Computed values

monoclinic SrScCuTe3(010) surface [P21/m, monoclinic], film thickness 8.4 Å
functional: DFT-LDA
ionization energy: 5.01 eV

trigonal Fe3Co4Pd3 [P3m1, trigonal], Cu incorporated on the Pd sublattice (CuPd) (site 3 of 3), 11.1% Cu doping
functional: PBEsol+DMFT
maximum long-time d-shell magnetic moment in the paramagnetic phase: 2.113 μB
maximum instantaneous local moment of a d shell: 2.562 μB

tetragonal FeAlSi [I4mm, tetragonal]
functional: HSE
average DOS within approximately ±0.4 eV of the Fermi level: 0.116 states/eV per atom
spin polarization P close to the Fermi level: 99.77 %
largest single-site spin moment (m_max): 1.467 μB

TaCo4Al3 [I4/mmm]
functional: r²SCAN
E_f: -0.51 eV atom⁻¹